Ga5C3N (P6_3mc)
functional: PET-MAD-S 1.6+D3(BJ) (machine-learned potential)
elastic modulus C44: 90.56 GPa
Poisson's ratio (Voigt–Reuss–Hill average): 0.234
polycrystalline longitudinal elastic wave velocity vl: 6.901 km s⁻¹
shear sound speed (polycrystalline): 4.066 km s⁻¹
Debye temperature from elastic wave velocities: 584.8 K

Al5GaIn2N8 (Cm)
functional: evGW0@r2SCAN
computed energy gap: 3.39 eV

PdRhFe (P4/nmm)
functional: DFT-r2SCAN
magnetization M: 1.24 μB per atom

La2CoCuSi4 (Amm2)
functional: MACE-MPA-0 (machine-learned potential)
bulk modulus B0: 91 GPa

K2TeBr4I2 (C2/m), -3% biaxial strain in the (010) plane
functional: DFT-HSE06
computed energy gap: 2.41 eV

Ni9Co2As (P4/mmm), -2.4% biaxial strain in the (001) plane
functional: DFT-PBEsol
average volume per atom: 10.4 Å^3/atom

Hg2Zn2SSe3 (R3m)
functional: DFT-PBEsol
isotropic shear modulus μ (Hill approximation): 19.63 GPa
polycrystalline Young's modulus (Hill): 53.03 GPa
elastic modulus C11: 87.84 GPa
elastic modulus C12: 43.57 GPa
elastic modulus C13: 41.31 GPa
elastic modulus C33: 105.6 GPa

MgRb2H4 (I4/mmm)
functional: DFT-PBEsol
ΔHf: -0.27 eV per atom